wurtzite AlN co-doped with Mg (4.17% of cation sites) and Ge (4.17% of cation sites), 0 GPa, Al<sub>44</sub>Mg<sub>2</sub>Ge<sub>2</sub>N<sub>48</sub> quasirandom supercell, single configuration, one polar domain
functional: PBEsol
remark: not checked against measurements
piezoelectric constant e<sub>33</sub>: 1.55 C/m²
piezoelectric constant e<sub>31</sub>: -0.63 C/m²
piezoelectric constant e<sub>15</sub>: -0.35 C/m²
effective piezoelectric stress coefficient e<sub>31</sub>,f of a clamped film: -1.10 C/m²

cubic CoSi (cobalt monosilicide) (P2<sub>1</sub>3), free-standing 0.98 nm diameter [111] nanowire, wire stoichiometry Co<sub>27</sub>Si<sub>27</sub>, 54 atoms in the 1D unit cell
functional: PBEsol on rescaled r²SCAN geometries
remark: partly reconstructed from the ideal cut
g(E<sub>F</sub>), electronic density of states per atom at the Fermi level: 0.664 states/(eV atom)

bond cleavage in adsorbed SiClN(C(CH<sub>3</sub>)(NCH(CH<sub>3</sub>)<sub>2</sub>))(CH(CH<sub>3</sub>)<sub>2</sub>) yielding the adsorbates iPr-amd and SiCl on silicon-terminated NiSi<sub>2</sub>(111), iPr-amd: N,N'-diisopropylacetamidinate
functional: harmonic transition-state theory on RPBE//rev-vdW-DF2
remark: the barrier may be too low, as DFT didn't follow the whole path
200 °C forward rate constant, log10(k/s⁻¹): 7.1
300 °C forward rate constant, log10(k/s⁻¹): 8.2
400 °C forward rate constant, log10(k/s⁻¹): 8.9
common logarithm of the rate constant of the back reaction in s⁻¹ per site, at 300 °C and unit coverages: 6.2

cubic AlSb (aluminum antimonide) (F-43m), intrinsic stacking fault on (111), biaxially compressed by 2% in the plane, recurring with a period of 50 Å
functional: HSE06 on r²SCAN geometries
remark: not checked against measurements; a shift away from the gap comes only from the repetition
calculated decrease in band gap: 0.006 eV
valence-band offset relative to the perfect crystal (positive when the edge is higher): 0.026 eV
CBM shift relative to the perfect crystal: 0.020 eV

methylated amorphous SiO<sub>2</sub> with 2.8 Si-CH<sub>3</sub>/nm² and 1.4 OH/nm² (model of SiOCH), H2 adsorbed on a full inhibitor layer of (diethylamino)trimethylsilane (bound by SiMe3(NEt2) + H* → SiC3H9* + C4H11N; 0.7 per nm²), surface cell area 1.45 nm²
functional: ωB97M-V//r²SCAN+rVV10
remark: r2SCAN+rVV10 missed its lab check on layers' densities and losses; one patch of a glass that a learned potential made; the slab may have a lower form
adsorption energy for molecular (undissociated) adsorption, negative if favorable: -0.09 eV

β-Ga2O3 (C2/m) with Hf on 8.33% of the Ga sites (3.2×10²¹ cm⁻³), periodic array of neutral dopants, site beside 6 O, at the undoped r2SCAN lattice, no spin-orbit coupling
functional: r2SCAN
remark: the same calculation in HSE06 missed its lab check
calculated band gap change of the undoped host at the same electron concentration in a jellium background: -0.043 eV
blue shift of the absorption edge of the undoped host at the same electron concentration in jellium: 1.880 eV
optical mass m<sub>opt</sub> with the donors replaced by host atoms and jellium at the same free-electron count: 0.591 m_0
Drude plasma frequency of the pristine host with the same electron concentration and a uniform compensating background: 2.72 eV

molecular N<sub>2</sub> at an interstitial site in a-Ga-Zn-O (Ga:Zn atomic ratio 1:5), at a site next to a void, relaxing in charge state 0 to molecular N<sub>2</sub> with one N not bonded to any metal and the other bonded to Zn at 2.37 Å, Fermi level at the CBM, relative to N<sub>2</sub> gas
functional: HSE06 (relaxed in HSE06)
remark: a learned potential made the glass; not checked against measurements; without dispersion; one site in one model
E^f (q = 0): 1.71 eV

elementary step CH<sub>3</sub>CH(CH<sub>3</sub>)OH* + * → CH<sub>3</sub>CH(CH<sub>3</sub>)O* + H* on Ru(0001)
functional: harmonic transition-state theory on rev-vdW-DF2
remark: this method missed its lab check on barriers
200 °C forward rate constant, log10(k/s⁻¹): 7.7
300 °C forward rate constant, log10(k/s⁻¹): 8.6
400 °C forward rate constant, log10(k/s⁻¹): 9.2
common logarithm of the rate constant of the back reaction in s⁻¹ per site, at 300 °C and unit coverages: 1.4
log10 of the fraction of gas-phase collisions with the surface that lead to reaction at 300 °C: -0.5